Computed values

Q: What does r2SCAN give for Sr2ZnPBi (Cmc2_1, #36) (remark: doubtful: the gap is so narrow that the bands may be crossed or inverted)?
A: The calculated smallest direct gap is 0.037 eV.

Q: What does r2SCAN give for YNp3Sb4 (Pm-3m, #221)?
A: The density of states within about 0.4 eV of the Fermi energy is 0.415 states/eV per atom, the spin polarisation near the Fermi level is 81.68 %, the largest single-site spin moment (m_max) is 3.798 μ_B and the ΔE_mix vs. Fm-3m NpSb and Fm-3m YSb is -104.7 meV atom⁻¹.

Task: estimate the PBEsol result for the point defect Ga_Si (4-fold site) in PuPt2Si2 (P4/nmm, #129) (25% Ga-doped) (remark: not the ground state).
Answer: density of states within about 0.4 eV of the Fermi energy 1.787 states/eV per atom, spin polarisation near the Fermi level 70.45 %, total spin magnetic moment of the cell 10.57 μ_B and largest single-site spin moment (m_max) 4.936 μ_B

Q: What does HSE06 give for the neutral point defect Pt_Te in Pt2BiTe3 (P-3m1, #164) (pure-element reservoirs, 36-atom supercell) (remark: doubtful: it includes the strain energy of another functional's geometry)?
A: The formation energy E_f is 1.27 eV.

Task: estimate the PBEsol result for Y3ZnGa2 (P4/mmm, #123).
Answer: modulus of rigidity (Hill average) 40.30 GPa, isotropic Young's modulus in the Voigt–Reuss–Hill (VRH) scheme 101.7 GPa, elastic constant C11 103.3 GPa, elastic constant C12 51.56 GPa, elastic constant C13 57.65 GPa and elastic constant C33 100.4 GPa

Q: What does HSE06 give for YSc4 (110) (I4/mmm, #139) (9.3 Å thick)?
A: The calculated bandgap is 0.00 eV.

Task: estimate the r2SCAN+D3(BJ)-ATM result for TaTi2Sn2Se10 (C2/m, #12).
Answer: density of states within about 0.4 eV of the Fermi energy 0.293 states/eV per atom

Q: What does r2SCAN give for the point defect Nb_Mo in TiMoC2 (R-3m, #166) (1 of 7 replaced)?
A: The density of states within about 0.4 eV of the Fermi energy is 0.327 states/eV per atom.

Task: estimate the r2SCAN result for W4AlSe8 (001) (F-43m, #216) (15.2 Å thick).
Answer: mean distance to the closest neighbouring atom 2.437 Å, extent of the slab's atomic coordinates along the surface normal 13.22 Å and shortest interatomic distance 2.404 Å

Task: estimate the r2SCAN+SOC result for HfPo (P6_3/mmc, #194) (remark: doubtful: it includes the strain energy of another functional's geometry).
Answer: enthalpy of formation -0.04 eV/atom

Task: estimate the PBEsol result for KRbSn2SO2 (C2/m, #12).
Answer: enthalpy of formation -1.22 eV/atom

Q: What does MACE-MPA-0 (machine-learned potential) give for Fe2Si (11-20) (P-3m1, #164) (3.9 Å thick)?
A: The specific surface energy is 2.09 J/m^2.